Calculated properties

1. dissociation of RuCl2(CO)3 into RuCl(CO)3 and Cl in the gas phase: ωB97M-V//ωB97X-D3(BJ) (remark: not checked against measurements) energy required to break the bond at T = 0 K 2.88 eV
2. M-phase (P21/c) HfO2 (100) film with 6 layers of metal ions and vacuum on both sides, double-sided NH3 adsorption, 2 per side per 27 Å² cell: r2SCAN+rVV10 (remark: not checked against measurements) mean d(M–NH3) for surface NH3 bonded to 1 cation 2.32 Å, average Bader charge on surface NH3 species coordinated to 1 metal atom 0.05 e, average bond length d_avg of surface O coordinated to 2 metal atoms 2.04 Å, average Bader charge of 2-fold coordinated surface O -1.29 e, average bond length d_avg of surface O coordinated to 4 metal atoms 2.22 Å, average Bader charge of 4-fold coordinated surface O -1.36 e
3. amorphous SiO2 with 4.1 OH/nm², inhibitor layer of (3-aminopropyl)triethoxysilane (bound by APTES + H* → SiC7H18NO2* + C2H6O), 1.45 nm² supercell: optB88-vdW//r2SCAN+rVV10 (remark: r2SCAN+rVV10 missed its lab check on layers' densities and losses; one patch of a glass that a learned potential made; the slab has a lower form) reaction energy per newly adsorbed molecule as the surface density rises from 0 to 0.7 molecules/nm² -1.57 eV, reaction energy per newly adsorbed molecule as the surface density rises from 0.7 to 1.4 molecules/nm² -1.60 eV, reaction energy per newly adsorbed molecule as the surface density rises from 1.4 to 2.1 molecules/nm² -0.40 eV
4. bare W(110) versus amorphous Si3N4 with 4.3 NH2 and 4.3 NH per nm², initial uptake of tetrakis(ethylmethylamido)hafnium after the inhibitor 3-hexyne (100 Pa; a layer with a one-molecule gap in each cell wherever it stays), precursor at 10 Pa: transition-state theory on optB88-vdW//r2SCAN+rVV10 (no better than guessing on published processes) (remark: r2SCAN+rVV10 missed its lab check on sticking probabilities; first steps on ideal surfaces, not a film's selectivity; one patch of a glass that a learned potential made; the slab has a lower form; this approach missed its lab check on selectivity; uptake on W(110) is rough) log10(R_W(110)/R_Si3N4) for uptake at 150 °C -6.1, log10(R_W(110)/R_Si3N4) for uptake at 250 °C -6.8, log10(R_W(110)/R_Si3N4) for uptake at 350 °C -6.4
5. SiC (F-43m), antiphase boundary on (110), after sliding sideways from the ideal structure, under 2% tensile biaxial strain in the plane: PBEsol on r2SCAN geometries (remark: not checked against measurements) fault energy per unit area 1854 mJ/m²
6. *CH3N → *CH2N + *H on Mo3Si(110) (Si-terminated): rev-vdW-DF2 (remark: this method missed its lab check) Ea from the adsorbed reactant 0.88 eV
7. (2×2)-O_hcp/Ru(0001) at θ_O = 0.25, C atom (bonded to 2 O and C) of intact adsorbed acetic acid, adsorbed at an areal density of 0.99/nm²: r2SCAN+rVV10 shortest C–O bond 1.24 Å, C-O bond length (max) 1.30 Å, d(C–C) 1.49 Å, Δz above the uppermost heavy atom of the adsorbate-free surface 2.0 Å
8. gaseous TeH(NEtMe)⁺, doublet, cation of: (ethylmethylamido)hydridotellurium: ωB97X-D3(BJ) (remark: the ion is at best metastable) zero-point energy 3.214 eV
9. AlN (P63mc), recoiling N atom, wurtzite-type, 192-atom supercell at 0 K, recoil atom 4-fold coordinated by Al, launched along [-0.37 1 -0.63 0.32], 20° from head-on with a bonding partner, Al atom 1.8 Å along the launch line and 0.7 Å off it: r2SCAN molecular dynamics highest kinetic energy reached by any atom except the primary knock-on atom after a recoil of 11.9 eV 4.6 eV, highest kinetic energy reached by any atom except the primary knock-on atom after a recoil of 17.2 eV 6.9 eV, highest kinetic energy reached by any atom except the primary knock-on atom after a recoil of 20.6 eV 8.4 eV, highest kinetic energy reached by any atom except the primary knock-on atom after a recoil of 24.8 eV 10.1 eV, highest kinetic energy reached by any atom except the primary knock-on atom after a recoil of 29.7 eV 12.1 eV, highest kinetic energy reached by any atom except the primary knock-on atom after a recoil of 35.7 eV 14.3 eV
10. cesium–lanthanum neutral-atom pair in isolation, lowest-energy state found, with respect to the isolated atoms: scalar-relativistic Hartree-Fock (remark: not checked against measurements) interatomic potential at 0.35 Å 10912.0 eV, interatomic potential at 0.4 Å 7525.1 eV, interatomic potential at 0.45 Å 5377.4 eV, interatomic potential at 0.5 Å 3850.8 eV, interatomic potential at 0.6 Å 2121.5 eV, interatomic potential at 0.7 Å 1304.2 eV
11. Cl substitutional for Al at the θ-CuAl2 (211) twin boundary, 1 solute atom per 0.74 nm²: RPBE (remark: not checked against measurements) solute-induced change in the work of separation per solute atom in the Rice-Wang model, solute staying where cleavage leaves it (negative = embrittling) -1.70 eV
12. amorphous In-Ga-Zn oxide (In:Ga:Zn = 3:1:2), O atom (bonded to 2 In and 1 Ga; 2.95 Å from the defect) at interstitial H (charge -1; as H on metal; nearest metals In at 1.7 Å, Ga at 2.9 Å, In at 3.0 Å, In at 3.4 Å and In at 3.4 Å): r²SCAN (remark: such values missed their lab check; a learned potential made the glass; usually not the lowest form at this charge) ¹⁷O NMR quadrupolar coupling parameter C_Q 5.48 MHz, η (EFG) 0.44
13. TiN (Fm-3m), free-standing 1.83 nm thick (111) film, 15 atomic layers thick, Ti-terminated top and bottom, current in the [10-1] direction at 300 K: RPBE on rescaled r2SCAN geometries (remark: not checked against measurements) ballistic conductance per width G/W at -0.2 eV relative to the Fermi level 14.1 G₀/nm, ballistic conductance per width G/W at -0.1 eV relative to the Fermi level 14.5 G₀/nm, ballistic conductance per width G/W at +0.1 eV relative to the Fermi level 16.0 G₀/nm, ballistic conductance per width G/W at +0.2 eV relative to the Fermi level 16.7 G₀/nm
14. reaction SiO* → O* + Si* on Ru/Si-terminated CsCl-type RuSi(110): harmonic transition-state theory on rev-vdW-DF2 (remark: this method missed its lab check on barriers; a pose that displaces a surface atom is lower) log₁₀ of the forward rate constant kf (s⁻¹) at 200 °C 3.4, log₁₀ of the forward rate constant kf (s⁻¹) at 300 °C 4.9, log₁₀ of the forward rate constant kf (s⁻¹) at 400 °C 5.9
15. RuAl (Pm-3m), free-standing 0.78 nm thick (111) film, thickness 9 atomic layers, two Al-terminated surfaces, plus an ordered top-side O adlayer, areal density 6.5 at./nm², T = 300 K, I ∥ [10-1], resolved by atomic-sphere weights: r²SCAN ballistic conductance projected onto the O adsorbate, normalized to the total 9.0 %, layer-resolved ballistic conductance fraction (layer 1 from the top, Al plane) 1.8 %, layer-resolved ballistic conductance fraction (layer 2 from the top, Ru plane) 24.5 %, layer-resolved ballistic conductance fraction (layer 3 from the top, Al plane) 0.9 %, layer-resolved ballistic conductance fraction (layer 4 from the top, Ru plane) 11.3 %, layer-resolved ballistic conductance fraction (layer 5 from the top, Al plane) 0.5 %
16. amorphous In-Ga-Zn-O (In:Ga:Zn = 2:2:1), O atom (bonded to 2 Ga and 1 Zn at 1.83 to 1.94 Å), sample 8, generated by quenching, no defect introduced: r²SCAN (remark: such values missed their lab check; a learned potential made the glass) ¹⁷O NMR quadrupolar coupling parameter C_Q 5.84 MHz, η (EFG) 0.39
17. TiO2 in the rutile structure with Al on 2 of the Ti sites and 1 O site left vacant in 8 formula units, SQS, no configurational averaging, zero stress, space group: Cm: r2SCAN+rVV10 (remark: not checked against measurements) fractional contribution of oxygen to the valence band edge 0.98, normalized projection of the CBM onto Ti atoms 0.96
18. (10-10)-oriented β-phase Si3N4, starting from a bare surface, with 9.1 adsorbed Cl per square nanometer, 1.32 nm² surface cell: r2SCAN+rVV10 (remark: a rebuilt layer, which a real surface needn't reach) average Bader charge, before surface modification, on surface N atoms that receive 1 added Cl -2.28 e, mean net atomic charge (Bader) after modification, surface N with 1 added Cl neighbors -1.69 e, mean N–Si back-bond length before modification, for back bonds that stay intact, surface N bonded to 1 of the added Cl 1.614 Å, mean N–Si back-bond length after modification, intact back bonds of surface N bonded to 1 added Cl 1.726 Å
19. a free-standing (100) film of 12 cation layers cut from anatase (I41/amd) TiO2, bare: one-shot HSE06 on r2SCAN+rVV10 orbitals and geometries (remark: not checked against measurements; the k-mesh can miss a band edge) ionisation energy I measured to the upper of the slab's two vacuum levels 8.07 eV, lower of the two faces' vacuum levels minus the valence band edge energy 8.05 eV
20. Σ5 (001) twist grain boundary in fcc Cu: r²SCAN (remark: not checked against measurements) W_sep 2.66 J/m2
21. SnF4(001) surface, reaction Sn* + F* + Sn(acac)2(g) → Sn(acac)* + SnF(acac)(g) at a top Sn atom (originally bonded to 6 F), 1.65 nm² surface cell: RPBE//r2SCAN+rVV10 (remark: not checked against measurements) reaction energy ΔE for taking up the ligand -0.38 eV
22. otherwise Cl-covered Si(001)-2×1, reaction C2H2(g) → C2H2* (addition to dangling bonds; one C atom bonds to each site) at the two atoms of one dimer (bare Ge and bare Ge), 2.36 nm² cell: rev-vdW-DF2//r2SCAN+rVV10 (remark: r2SCAN+rVV10 missed its lab check on barriers) activation energy from the adsorbed state 0.23 eV, apparent activation energy (TS relative to the separated reactants) -0.44 eV, activation energy of the reverse reaction 1.49 eV
23. O2 interstitial in amorphous InGaZnO4, next to a void, where at charge 0 it settles as molecular O2 in the triplet state, both O atoms lacking bonds to metal cations: DD-PBE0 (remark: a learned potential made the glass; not checked against measurements, and a related check on crystals missed; one site in one model; includes a lasting rearrangement of the glass) effective electron–electron correlation energy U 0.76 eV
24. Ni(acac) adsorbed on Ni/Si-terminated NiSi(010) (axes b < a < c), acac: acetylacetonate: r2SCAN+rVV10//rev-vdW-DF2 (remark: the same calculation in rev-vdW-DF2 missed its lab check) formation energy relative to Ni(s), CH4(g), H2O(g) and H2(g) 3.78 eV